Calculated properties

[PBE0-D3(BJ)/SMD//B3LYP-D4 with no outer waters] aqueous conversion of [Hf(C3H2O4)(OH)(H2O)5]⁺ (square antiprismatic, singlet, ligand bound by 2 carboxyl O) to [Hf(C3H2O4)(OH)(H2O)3]⁺ (octahedral, singlet, ligand bound by 2 carboxyl O), balanced by liquid water; ligand, in any protonation state: malonate (remark: not checked against measurements): standard Gibbs energy change at 25 °C = -23.5 kJ/mol